DFT results

compound; symmetry; method; ΔH_f [eV atom⁻¹]
Mg2CdHgSe4; I-4; BEEF-vdW; -0.8